Crystal	System	Functional	Remark	Log10 of the equilibrium fractional coverage by the intact molecule, ignoring reactions (400 °C)
clean Mo(110)	MoCl5 adsorbed on a full inhibitor layer of (dimethylamino)dimethyl(octyl)silane (bound by SiMe2(nOct)(NMe2) → SiC12H28N* + ½ H2; 2.6 per nm²), less one molecule per cell,, 1.54 nm² surface unit cell, gas-phase pressure of 10 Pa	transition-state theory on optB88-vdW//r²SCAN+rVV10	not checked against measurements; the inhibitors move aside, over an unknown barrier; with estimated vibrations	0.0